Calculated properties

At the r2SCAN+rVV10 level, Sc<sub>2</sub>SbS<sub>5</sub> in P-3m1 shows a net magnetization of 0.00 μB/atom.